First-principles data

With QSGW, we obtain for Hg3BeTe4 (space group P-43m) a lowest direct quasiparticle bandgap at the QSGW level of 1.18 eV.
With r2SCAN, we obtain for TaWSi4 (space group P4/mmm) a photon-energy span of the hyperbolic band of 0.00 eV, a chroma of 5, a L* value of 74.4, a CIE a* of -4, a b* component in CIE L*a*b* color space of -3 and a minimum plasma energy over polarizations of 2.47 eV.